Simulation summary

compound	space group	functional	incompressibility [GPa]
chalcopyrite zinc germanium diarsenide	I$\bar{4}$2d, tetragonal	BEEF-vdW	55
lithium metagermanate (Li$_2$GeO$_3$)	Cmc2$_1$, orthorhombic	r²SCANh	77